Calculated properties

Formula	System	Functional	R(Al-O) in the transition-state geometry, new bond [Å]	Transition-state interatomic distance of the Al–C bond broken in the reaction [Å]	Lower bound on the size of the imaginary frequency along the reaction coordinate at the TS [1/cm]
α-cristobalite SiO2(101) with 4.9 single silanols per nm²	reaction O-AlEt2* + OH → O-AlEt(OH)* + Et (ligand's substitution by a radical; following O-H* + AlEt3 → O-AlEt2* + C2H6; the grafted Al is bonded to one O and one OH of the surface), 1.63 nm² cell	r2SCAN+rVV10	1.77	2.37	29